Computed values

Task: estimate the r2SCAN meta-GGA result for the (130) surface plane of CrB-type VB.
Answer: γ_surf 4.1 J/m^2